{"compound": "w-AlN(0001) capacitor (Pt(111) electrodes, shorted, V = 0)", "system": "8 cation planes thick, fcc Pt strained to fit the film, abrupt single-domain model, with 1 N removed and 1 O added for each outermost cation at its top interface, polarized away from the top interface, planes counted from the interface that the polarization points away from", "method": "r2SCAN+rVV10", "remark": "not checked against measurements; an electrode reconstructed", "density of states at the Fermi level in cation plane 1 [per eV per cation]": 0.0062, "density of states at the Fermi level in cation plane 2 [per eV per cation]": 0.00041, "density of states at the Fermi level in cation plane 3 [per eV per cation]": 6.3e-05, "density of states at the Fermi level in cation plane 4 [per eV per cation]": 2.7e-05, "density of states at the Fermi level in cation plane 5 [per eV per cation]": 0.00010, "density of states at the Fermi level in cation plane 6 [per eV per cation]": 0.00055}